{"formula": "gas-phase conversion of TaH2(CH3O)3 to TaH3(CH3O)2 via protonolysis by H2 with release of CH3OH", "xc": "ωB97X-D3(BJ)", "d(Ta-O) for the reacting bond of reactant 1 [Å]": 1.88, "Mayer's bond order for the reacting tantalum-oxygen bond in the first-listed reactant": 1.15, "Ta partial charge in the first reactant (Hirshfeld scheme) [e]": 0.70, "hydrogen-hydrogen internuclear separation in the reacting bond of the second reactant [Å]": 0.76, "H-H Mayer bond order (reacting bond, second reactant)": 1.00}
{"formula": "product complex in the Ta(CH3O)4(SiH3) + CH3OH silylation channel of the gas-phase Ta(CH3O)5 + SiH4 reaction", "case": "S = 0", "xc": "ωB97X-D3(BJ)", "d(Ta–O) for the bond broken by the reaction [Å]": 2.36, "MBO(Ta–O) for the bond broken during the reaction": 0.30, "d(H–Si) for the bond broken by the reaction [Å]": 2.58, "MBO(H–Si) for the bond broken during the reaction": 0.03, "Ta-Si internuclear distance for the bond formed in going from reactants to products [Å]": 2.70, "Mayer bond index of the Ta-Si bond that the reaction creates": 0.87}